Calculated properties

When RbMgMnBr5 (C2/c) is calculated with r²SCAN+U+rVV10, the cell volume per atom is 31.6 Å3/atom. When Y4Ag2GaAl (R-3m, no. 166) is calculated with r²SCAN, the wavelength at the reflectance minimum is 390 nm and the minimum reflectance of the dip is 42 %. When ScRh2In (P4/mmm, no. 123) is calculated with r²SCAN, the DOS at the Fermi level is 0.11 per eV per atom. When Mg6InGa3 (P21/m) is calculated with r²SCAN, the gallium 4p occupation number per atom is 3.0 and the gallium 4p band centre (filled states only, Fermi level at zero) is -2.90 eV. We ran r²SCAN on BaBiO(AsO4) (C2/m, no. 12) (remark: elastically unstable) and found that its C46 is 7.0 GPa. When LaMgZn2Ge2 (P-3m1) is calculated with r²SCAN, the ε″ (interband, 3 eV) is 21 and the ε″ (interband, 5 eV) is 9.3. When CsCaGaS3 (Cmcm, no. 63) is calculated with r²SCAN+rVV10, the cell volume per atom is 27.7 Å3/atom. We ran r²SCAN on Y2MgGe2 (P4/mbm, no. 127) and found that its reflectance at 450 nm is 47 %, its reflectance at 550 nm is 49 %, its reflectance at 633 nm is 47 % and its reflectance at 650 nm is 46 %. We ran r²SCAN+rVV10 on C8H7KO2S (P21/c, no. 14) and found that its K/G is 2.09, its compressional wave velocity is 3.87 km/s, its S-wave velocity VS is 2.09 km/s, its vm is 2.34 km/s, its ΘD is 312 K and its theoretical minimum κL is 0.90 W/(m·K). We ran r²SCAN+rVV10 on KAgHgSe2 (C2/m) and found that its calculated Eg (direct) is 0.42 eV and its calculated Eg (with SOC) is 0.41 eV. We ran r²SCAN+rVV10 on Tl2CaTa2O7 (C2/m, no. 12) and found that its average QTAIM charge of Tl is 0.75 e, its average QTAIM charge of Ca is 1.65 e, its average QTAIM charge of Ta is 3.02 e and its average QTAIM charge of O is -1.31 e. We ran r²SCAN+rVV10 on SbSeI (P21/m) and found that its hole density-of-states effective mass is 2.1 m_0, its effective density of states at the valence band edge at 300 K is 7.4e+19 per cm³ and its valence-band separation Ev1 − Ev2 is 0.32 eV. We ran r²SCAN+rVV10 on Rb3Bi2UTe6 (C2/m, no. 12) and found that its electron effective mass along a is 0.40 m_0, its electron effective mass along b is 0.41 m_0 and its effective electron mass along c* is 17 m_0. We ran r²SCAN on Sc2RhCu (Fm-3m, no. 225) and found that its wavelength at the reflectance minimum is 470 nm and its minimum reflectance of the dip is 30 %. When AlVO3 (P21/m, no. 11) is calculated with r²SCAN+U, the average QTAIM charge of Al is 2.58 e, the average QTAIM charge of V is 1.94 e and the average QTAIM charge of O is -1.51 e. When CrPd12Cu6 (R-3, no. 148) is calculated with r²SCAN, the average volume of chromium atoms by Bader partitioning is 10.4 Å^3, the average volume of palladium atoms by Bader partitioning is 15.5 Å^3 and the average volume of copper atoms by Bader partitioning is 11.4 Å^3.